Computed values

Crystal & System & Method & Remark & Quadrupole coupling C_Q of ¹⁷O [MHz] \\
\hline
low-density a-InGaZnO4 (ρ = 5.24 g/cm³) & O atom (bonded to 2 In, 1 Ga and 1 Zn at 1.89 to 2.21 Å), undefected host, quenched structure no. 1 & HSE06 on r2SCAN geometries & such values missed their lab check; a learned potential made the glass & 2.26 \\